Computed values

crystal  case  theory  remark  valence band top measured from that of the wurtzite phase, using anion alignment [eV]  ΔEc relative to wurtzite (anion-aligned) [eV]
indium and lanthanum co-doped zinc blende AlN, 16.7 at.% In and 16.7 at.% La on the cation sublattice  stress-free, one quasi-random Al32In8La8N48 cell  HSE06 on r2SCAN+rVV10 geometries  not checked against measurements  -0.11  -0.08